crystal & space group & system & functional & remark & result \\
\hline
amorphous Ga2O3 & - & O atom (bonded to 3 Ga at 1.86 to 1.98 Å), defect-free, quenched sample 8 & r2SCAN meta-GGA & such values missed their lab check; a learned potential made the glass & quadrupole coupling C_Q of ¹⁷O 4.19 MHz; field-gradient asymmetry η 0.26 \\
H-terminated Si(100)-(2×1) (one H per dimer atom) & - & band of the Si-H stretch of SiH bonded to three Si (4 modes per cell) at the reacting site after the step Si-H* + MoOCl4 → Si-MoOCl3* + HCl, 1.2 nm² cell & r²SCAN+rVV10 & the product may have lower forms & harmonic wavenumber (intensity-weighted mean) 2185 cm-1; anharmonic wavenumber (Morse estimate) 2107 cm-1; harmonic wavenumber with D in place of H 1572 cm-1 \\
α-cristobalite SiO$_2$(101) slab with single (Q3) silanols at a coverage of 4.9 nm⁻² & - & adsorbed product of the step O-Hf(NEt2)3* + H → O-Hf(NEt2)2* + HNEt2 (earlier: Hf(NEt2)4 binds at O-H and loses NEt2 as HNEt2), coverage 0.61 per nm² & r²SCAN on r²SCAN+rVV10 geometries & the product may have lower forms & shift of the vacuum level by the adsorbate (relative to the adsorbate-free surface) -0.34 eV \\
reaction Si$_3$H$_8$* → SiH$_3$SiHSiH$_3$* + H* on Ni-terminated δ-Ni$_2$Si(100) (axes b < a < c) precovered with 5.7 CO per nm² & - & 1.05 nm² cell & optB88-vdW//rev-vdW-DF2 & the same calculation in rev-vdW-DF2 missed its lab check on clean surfaces' barriers & energy of the transition state relative to the gas-phase reactant -1.04 eV; energy of the transition state less that on the clean surface, both relative to the gas 1.69 eV \\
ferroelectric LiTaO3 & R3c & Mn on Ta's site, with the pure elements as reservoirs & HSE06 hybrid DFT & a hybrid suits this metal reservoir poorly; not checked against measurements & formation energy with Fermi level in mid gap 5.55 eV; most stable charge with Fermi level in mid gap -1 e; formation energy with Fermi level at valence band top (charge +2) 4.92 eV; formation energy with Fermi level at valence band top (charge +1) 5.96 eV; formation energy with Fermi level at valence band top (charge 0) 7.07 eV; formation energy with Fermi level at valence band top (charge -1) 8.27 eV \\
cadmium-doped γ-InSe, R3m, with Cd substituting for 6.25% of the In atoms (1.1×10²¹ /cm³) & - & bulk layered crystal, periodic array of neutral dopants, site beside 3 Se and 1 In (in its layer's lower half, along z), at the undoped r2SCAN+rVV10 lattice, site symmetry 3m, no spin-orbit coupling & LAK on r²SCAN+rVV10 geometries & the same calculation in HSE06 missed its lab check; another form is close in energy, and other methods may prefer it & computed change in the band gap (undoped host with as many holes in jellium) 0.022 eV; rise of the absorption edge (undoped host with as many holes in jellium) 0.899 eV; optical effective mass (undoped host with as many holes in jellium) 0.680 m_e; unscreened plasma energy (undoped host with as many holes in jellium) 1.47 eV \\
theta-Al$_2$O$_3$ & - & ($\mathrm{F_{O}}$ + $\mathrm{Mg_{Al}}$) complex, charge -1, spin 1/2, on the O site with 3 Al at a mean 1.83 Å and the Al site with 6 O at a mean 1.93 Å, about C1 symmetry, nucleus: Al with 3 O at 1.77 to 1.80 Å and 1 F at 1.89 Å, with the most spin & PBEsol on HSE06 geometries & this charge is never the stable one; the isotropic part lacks core polarization & isotropic ²⁷Al hyperfine coupling a 539 MHz; axial ²⁷Al hyperfine coupling b (A∥ = a + 2b) 20.5 MHz \\
MgZnO$_2$ (Pmc21) with 6.25% of the Mg sites occupied by Ga (1.3×10²¹ cm⁻³) & - & ordered alloy, periodic array of neutral dopants, at the undoped r2SCAN lattice, no spin-orbit coupling & HSE06 on r²SCAN geometries & this method missed its lab check & rise of the absorption edge (undoped host with as many electrons in rigid bands) 1.117 eV; optical effective mass (undoped host with as many electrons in rigid bands) 0.488 m_e; unscreened plasma energy (undoped host with as many electrons in rigid bands) 1.93 eV \\
Ir(CH$_2$CHCH$_2$)(CO)$_2$* dissociation into Ir(CH$_2$CHCH$_2$)(CO)* and CO* on Ir(100) & - & - & optB88-vdW//rev-vdW-DF2 & the same calculation in rev-vdW-DF2 missed its lab check & activation barrier from the adsorbed reactant 0.05 eV \\
initially clean W(110) with 14.2 Cl atoms added per nm² & - & recoil ejection of Cl from the surface, kick along the outward normal to the Cl atom, which has 1 Cl-W bond to the surface and is outermost, 0.85 nm² cell at 0 K & r2SCAN meta-GGA & - & length of its Cl-W bond to the surface (before the kick) 2.27 Å; Bader charge of the kicked Cl (before the kick) -0.41 e; mean Bader charge of the W bonded to it (before the kick) 1.96 e \\
amorphous InZnO_x (In/Zn = 1/2) & - & O atom (bonded to 1 In and 2 Zn; to 2 In and 1 Zn without the defect; 2.73 Å from the defect) at interstitial H (charge -1; as a hydroxyl; nearest metals Zn at 2.5 Å, In at 2.8 Å, Zn at 2.9 Å, Zn at 3.1 Å and In at 3.1 Å) & HSE06 on r²SCAN geometries & such values missed their lab check; a learned potential made the glass; it may ionize in a larger cell; metals trap two of the electrons, and in HSE06 such forms are almost never as stable as charge +1 & quadrupole coupling C_Q of ¹⁷O 4.54 MHz \\
the reaction CH3C(CH2)CH2* → tmm* + H* on Al-terminated Ni2Al3(10-11) & - & tmm: trimethylenemethane & optB88-vdW//rev-vdW-DF2 & the same calculation in rev-vdW-DF2 missed its lab check & activation barrier from the adsorbed reactant 0.91 eV \\